We ran r2SCAN+rVV10 on a top Cr atom (originally bonded to 5 F) carrying 1 Cl (the surface has 1 F fewer) on CrF3(01-12) slab at its fivefold-coordinated site (1.27 nm² surface cell) (remark: a state may be metastable) and found that its Bader net atomic charge (NAC) of Cr is 2.02 e, its outward relaxation of the Cr atom is 0.07 angstrom, its shortest chromium–surface bond length is 1.89 angstrom and its number of remaining Cr–surface bonds is 5.

We ran r²SCAN on the chromium interstitial (Cr_i) in zeta-Nb2O5 and found that its Bader charge of the Cr atom in charge state +6 is 2.28 e, its Bader charge of the Cr atom in charge state +5 is 2.19 e, its Bader charge of the Cr atom in charge state +4 is 2.06 e, its Bader charge of the Cr atom in charge state +3 is 1.86 e, its Bader charge of the Cr atom in charge state +2 is 1.80 e and its Bader charge of the Cr atom in charge state +1 is 1.74 e.